Calculated properties

| Crystal | System | Theory | Remark | Result |
|---|---|---|---|---|
| α-cristobalite SiO2(101) with 4.9 NH2 per nm² | etch step (*O)3Si(NH2) + HF(g) + NH3(g) → (*O)2SiF(NH2) + *OH + NH3(g) (HF breaking the Si-O back bond, with NH3 as the proton's relay), simulation box with 1.63 nm² in-plane area | HSE06-D3(BJ)//r2SCAN+rVV10 | not checked against measurements; the surface is metastable, as it has a lower form | coadsorption energy E_coads of both reactant molecules (negative = bound) -1.25 eV; reaction energy from separated reactants to separated products 0.17 eV; reaction energy from separated reactants to separated products at the most favorable site found -0.42 eV; E(adsorbed products) − E(separated reactants) -0.21 eV |
| Si(100)-(2×1), with one H on each dimer atom | etch step (*Si)2SiF2 + HF(g) + H2O(g) → (*Si)SiF3 + *SiH + H2O(g) (HF breaking the Si-Si back bond, with H2O as the proton's relay; once the site has reacted with 1 HF), 1.18 nm² cell | ωB97M-V//r2SCAN+rVV10 with a CCSD(T) cluster correction | not checked against measurements | coadsorption energy of the two molecules before reaction (negative = bound) -0.75 eV; reaction energy from the separated reactants to the separated products -1.27 eV; reaction energy to the adsorbed products, referenced to the separated reactants, excluding desorption -1.40 eV; energy to desorb the gaseous product 0.13 eV |